Calculations on substitutional Fe on the Si site (Fe_Si) in 4H-silicon carbide (P6₃mc, #186) (4H polytype, charge +1, spin 3/2, on the hexagonal site of Si, about C3v symmetry, nucleus: C with 4 Si at 1.88 to 1.90 Å, 4.77 Å from the atom with the most spin, mean of 3 alike) with HSE (remark: the ground state is unsure) yield an isotropic HFCC for ¹³C of 1.76 MHz, a dipolar part of the ¹³C hyperfine interaction, (A∥ − A_iso)/2 of -0.21 MHz, a Voronoi spin population of the atom of -0.004 electrons and a N_p↑ − N_p↓ in the atom's PAW sphere of -0.004 electrons.
With PBEsol on HSE06 geometries, we obtain for a substitutional Mg dopant (Mg_C) in carbon (Fd3̄m, #227) (charge +1, spin 3/2, about Td symmetry, nucleus: C with 4 C at 1.52 to 1.54 Å, 3.69 Å from the atom with the most spin, mean of 12 alike) an isotropic HFCC for ¹³C of 1.70 MHz, a dipolar part of the ¹³C hyperfine interaction, (A∥ − A_iso)/2 of 0.60 MHz and a Voronoi spin population of the atom of 0.011 electrons.